| crystal | symmetry | theory | ΔE_f [eV per atom] |
|---|---|---|---|
| tetragonal PbBi₂Ta₂O₉ | - | SCAN | -2.23 |
| ZrTe₅ | Cmcm, orthorhombic | r2SCAN+D3(BJ) | -0.57 |